{"formula": "SiO2 on Si(111)", "case": "Si atom (bonded to 4 O at 1.60 to 1.62 Å; 4.0 Å from the defect's centre; 2.4 Å into the amorphous SiO2 from the interface) at interstitial H (charge -1; 0.6 Å into the amorphous SiO2 from the interface) in a stack", "xc": "r²SCAN ΔSCF on HSE06 geometries", "remark": "atoms' shifts narrowly missed their lab check; one small model of the interface; a lower structure may be missing; the frozen core made Si's shifts 12% too large in test molecules; includes this model's interface dipole", "Si 2p BE shift (zero at the mean line inside defect-free Si) [eV]": 3.12}